{"compound": "α-quartz-type GaAsO4", "space_group": "P3121", "system": "v_O center", "method": "the study of a defect (r²SCAN, against HSE06's band edges)", "energy of formation of the defect with the Fermi energy at the gap centre, in the growth limit that favours it [eV]": 1.31}
{"compound": "Cu2AlBS4", "space_group": "I-4", "system": "S vacancy", "method": "the study of a defect (r²SCAN, against HSE06's band edges)", "energy of formation of the defect with the Fermi energy at the gap centre, in the growth limit that favours it [eV]": 2.67}